DFT results

[r2SCAN with spin–orbit coupling] monoclinic CoIr (C2/m, #12): m_orb(Co) for M ∥ [0.13 0 1] = 0.086 Bohr magnetons, m_orb(Ir) for M ∥ [0.13 0 1] = 0.025 Bohr magnetons, m_orb(Co) for M ∥ [1 0 −0.13] = 0.068 Bohr magnetons, m_orb(Ir) for M ∥ [1 0 −0.13] = 0.020 Bohr magnetons
[r2SCAN with spin–orbit coupling] rhombohedral Y2Ni15Zn2 (R-3m, #166): Y orbital moment for magnetization along the c axis = -0.006 Bohr magnetons, orbital magnetic moment of yttrium with spins along the a axis = -0.004 Bohr magnetons
[r2SCAN with spin–orbit coupling] ScCrRh6 (P4/mmm): Cr orbital moment for magnetization along the c axis = 0.009 Bohr magnetons, orbital magnetic moment of chromium with spins along the a axis = 0.011 Bohr magnetons
[r2SCAN with spin–orbit coupling] Y2VIr4Si3 (P-4m2): Y orbital moment for magnetization along the c axis = -0.026 Bohr magnetons, V orbital moment for magnetization along the c axis = -0.041 Bohr magnetons, μ_orb of Y (spins ∥ [110]) = -0.006 Bohr magnetons, μ_orb of V (spins ∥ [110]) = -0.075 Bohr magnetons
[r2SCAN with spin–orbit coupling] orthorhombic Fe2SnP (Pmmn, #59): orbital magnetic moment of iron with spins along the a axis = 0.049 Bohr magnetons, Fe orbital moment for magnetization along the c axis = 0.045 Bohr magnetons
[r2SCAN with spin–orbit coupling] VCrNiIr (Pmmm): orbital magnetic moment of iridium with spins along the a axis = -0.012 Bohr magnetons, μ_orb of Cr (spins ∥ b) = -0.008 Bohr magnetons
[r2SCAN with spin–orbit coupling] monoclinic Fe4CoRh (C2/m, #12): m_orb(Co) for M ∥ [0.28 0 1] = 0.071 Bohr magnetons, m_orb(Rh) for M ∥ [0.28 0 1] = 0.060 Bohr magnetons, m_orb(Co) for M ∥ [1 0 −0.27] = 0.070 Bohr magnetons, m_orb(Rh) for M ∥ [1 0 −0.27] = 0.056 Bohr magnetons
[r2SCAN with spin–orbit coupling] orthorhombic TiFe3Co4 (Pmmm, #47): orbital magnetic moment of titanium with spins along the a axis = -0.018 Bohr magnetons, μ_orb of Ti (spins ∥ b) = -0.015 Bohr magnetons
[r2SCAN with spin–orbit coupling] monoclinic MgMnV2O6 (C2/c, #15): m_orb(V) for M ∥ [−0.13 0 1] = -0.013 Bohr magnetons
[r2SCAN with spin–orbit coupling] cubic MoCrMn4 (F-43m, #216): m_orb(Cr) for M ∥ [1 0 −0.21] = -0.026 Bohr magnetons, m_orb(Mn) for M ∥ [1 0 −0.21] = 0.013 Bohr magnetons, μ_orb of Mn (spins ∥ b) = 0.008 Bohr magnetons
[r2SCAN with spin–orbit coupling] tetragonal Co2NiPdN (P4/mmm, #123): orbital magnetic moment of palladium with spins along the a axis = 0.029 Bohr magnetons
[r2SCAN with spin–orbit coupling] tetragonal Mg2IrPt9 (P4/mmm, #123): Ir orbital moment for magnetization along the c axis = 0.084 Bohr magnetons, orbital magnetic moment of iridium with spins along the a axis = 0.117 Bohr magnetons
[r2SCAN with spin–orbit coupling] Ba2FeV2O8(OH) (P21/m): m_orb(Fe) for M ∥ [−0.32 0 1] = 0.015 Bohr magnetons, μ_orb of Fe (spins ∥ b) = 0.015 Bohr magnetons
[r2SCAN with spin–orbit coupling] ScHf3Co4 (Pmmm): Sc orbital moment for magnetization along the c axis = -0.009 Bohr magnetons, orbital magnetic moment of scandium with spins along the a axis = -0.015 Bohr magnetons
[r2SCAN with spin–orbit coupling] orthorhombic NbV2Sn (Ama2, #40): m_orb(Nb) for M ∥ [−0.61 1 0] = -0.008 Bohr magnetons
[r2SCAN with spin–orbit coupling] NaMnO2 (Pmmn): m_orb(Mn) for M ∥ [0.09 1 0] = -0.018 Bohr magnetons, Mn orbital moment for magnetization along the c axis = 0.000 Bohr magnetons